First-principles data

| Formula | Case | Theory | Remark | Result |
|---|---|---|---|---|
| amorphous multicomponent oxide with In, Ga and Zn cations in a mole ratio of 10:1:1 | O atom (neighbours Ga at 1.93 Å (which has 4 O), In at 2.10 Å (4 O), In at 2.26 Å (5 O), In at 2.29 Å (4 O); 5.27 Å from the defect) at an O vacancy holding one H (charge 0; as H on metal; the missing O was bonded to 2 In and 1 Ga; nearest metals Ga at 2.1 Å, In at 2.4 Å, In at 2.8 Å, In at 3.2 Å and In at 3.5 Å) | r2SCAN | a learned potential made the glass; it may ionize in a larger cell; this form is never the stable one in HSE06 | N<sub>s</sub>↑ − N<sub>s</sub>↓ in the atom's PAW sphere 0.010 electrons; p-orbital spin population in the atom's PAW sphere 0.049 electrons |
| CH<sub>2</sub>CNH on η2-CuAl(001) with mixed Al/Cu termination (cell axes ordered b < c < a) | - | rev-vdW-DF2 | this method missed its lab check on binding energies | ΔG of adsorption at 200 °C and a pressure of 10 Pa, harmonic adsorbate model -1.37 eV; ΔG of adsorption at 300 °C and a pressure of 10 Pa, harmonic adsorbate model -1.08 eV; ΔG of adsorption at 400 °C and a pressure of 10 Pa, harmonic adsorbate model -0.79 eV |
| an O vacancy in amorphous SnO2 | - | HSE06 (relaxed in HSE06) | a learned potential made the glass; not checked against measurements | standard deviation across sites of the minimum activation energy for a single vacancy jump, in the +2 charge state 0.42 eV |
| amorphous In-Ga oxide (In:Ga = 1:5) | O atom (neighbours Ga at 1.83 Å (which has 4 O), Ga at 1.89 Å (4 O), Ga at 2.14 Å (5 O); 1.45 Å from the defect) at an O vacancy (charge +2; the missing O was bonded to 1 In and 2 Ga; nearest metals Ga at 1.7 Å, Ga at 2.3 Å, In at 2.5 Å, Ga at 3.0 Å and Ga at 3.2 Å) | r2SCAN ΔSCF | not checked against measurements; a learned potential made the glass; without the cell's charged background, about 0.2 eV higher per unit of positive charge | O 1s chemical shift in binding energy, referenced to the average of all O sites in the defect-free film 0.03 eV |